Computed values

According to MACE-MPA-0 (machine-learned potential), BaNCOI (space group Pnma) has a ΔHf of -1.50 eV per atom.
At the DFT-PBEsol level, La3RhPt2Sn3 (space group P-62m) shows a ΔHf of -1.07 eV per atom.
According to SCAN, Ba2SrCl6 (space group P-62m) has a ΔHf of -2.92 eV per atom.
According to revTPSS, NaSrAs (space group F-43m) (remark: doubtful: it includes the strain energy of another functional's geometry) has a ΔHf of -0.90 eV per atom.